First-principles data

With r2SCAN+rVV10, we obtain for rhombohedral MgAl3(NO2)F12 [R-3m] a volume of 12.6 Å3/atom.
Calculations on rhombohedral ZnAlSbTe [R3m] (wavelength: 248) with HSE06 with independent particles yield an α_HSE06(248 nm) of 141.95 per μm and an electronic contribution to the relative permittivity from HSE06 bands at the independent-particle level of 8.19.
Calculations on rhombohedral V2Mo3 (02-21) [R-3m] with r²SCAN yield a vacuum work function of 3.95 eV.
With HSE06, we obtain for ZnGa2SiN4 [I-42m] a HSE06 Fermi surface complexity factor for electrons of 1, a minimum eigenvalue of the electron effective mass tensor at the HSE06 level of 0.27 m₀, a largest principal electron effective mass (HSE06) of 0.28 m₀, a smallest HSE06 direct gap between the first and second conduction bands near the band edge of 0.70 eV, an assured n-type complexity factor calculated with the HSE06 hybrid functional of 1 and an assured electron density-of-states effective mass (HSE06) of 0.27 m₀.
With r2SCAN+rVV10, we obtain for orthorhombic CsBa2Ir (061) [Cmcm] an E_surf of 0.23 J/m².
With r2SCAN+rVV10, we obtain for hexagonal BiMgCdAlTe2 [P63mc] a volume of 33.2 Å3/atom.
Calculations on monoclinic KNaCu6S4 [C2/m] with r2SCAN+rVV10 yield a compression modulus of 55 GPa.
With r²SCAN, we obtain for hexagonal Zr2Nb3MoB12 (0001) [P6/mmm] an E_surf of 2.35 J/m².
Calculations on hexagonal ThNiSn [P63mc] with r²SCAN yield a compression modulus of 102 GPa.
Calculations on hexagonal lanthanum oxysulfide with r2SCAN+rVV10 yield a modulus of rigidity (G) of 54 GPa and a modulus of elasticity in tension of 139 GPa.
With r2SCAN+U, we obtain for monoclinic Ti2Si2O7 [C2/m] a volume of 11.1 Å3/atom.
Calculations on tetragonal CsMnBi [P4/nmm] with r2SCAN+rVV10 yield a modulus of rigidity (G) of 12 GPa and a modulus of elasticity in tension of 29 GPa.